DFT results

zinc-blende GeSi, Y at the Ge position
functional: DFT-r2SCAN
remark: this charge state isn't settled
distance between Y and its nearest neighbor Si in the +1 charge state: 2.71 Å
off-center distance of the Y dopant, charge state +1: 1.14 Å